Calculated properties

## ZrCp(NMe2)3 adsorbed on bare NiSi(010), in the setting Pnma, whose b is the shortest axis, undissociated, 0.44 molecules/nm²
r2SCAN+rVV10 results
remark: partly dissociated, with a bond stretched by over 18%; the thin slab distorts; the surface is metastable, as it has a lower form
net Bader charge on the adsorbate: -0.42 e

## CC(C)O adsorbed on the Ir (100) facet
rev-vdW-DF2 results
net Bader charge on the adsorbate: -0.63 e
work function change on adsorption (one adsorbate per 1.19 nm²): 0.42 eV
highest harmonic wavenumber of the adsorbate: 1718 cm-1

## N2O adsorbed on Mo(110) precovered with 1.1 PhMe per nm², 1.75 nm² cell
rev-vdW-DF2 results
remark: an adsorbed state may be short-lived; it may split as it lands
net Bader charge on the adsorbate: -1.48 e
work function change on adsorption: 0.18 eV
highest harmonic wavenumber of the adsorbate: 1297 cm-1

## Ru(Me-amd)2(CO)2 adsorbed on Ru(0001) precovered with 4.4 C2H5 per nm², 1.59 nm² cell, Me-amd: N,N'-dimethylacetamidinate
rev-vdW-DF2 results
remark: the layer rearranges into a higher form than its reference, and a lower one may exist; the search may have missed a lower arrangement of the layer
net Bader charge on the adsorbate: -1.11 e
work function change on adsorption: -0.54 eV
highest harmonic wavenumber of the adsorbate: 3062 cm-1

## CHCHCCHCHCHCO adsorbed on the Rh (100) facet
rev-vdW-DF2 results
net Bader charge on the adsorbate: -0.96 e
work function change on adsorption (one adsorbate per 1.16 nm²): -0.70 eV
highest harmonic wavenumber of the adsorbate: 3045 cm-1

## SiH4 on the Si-terminated (111) surface of NiSi2 precovered with 15.6 Ni/nm², surface cell area 1.15 nm²
rev-vdW-DF2 results
net Bader charge on the adsorbate: 0.00 e
work function change on adsorption: -0.02 eV
highest harmonic wavenumber of the adsorbate: 2057 cm-1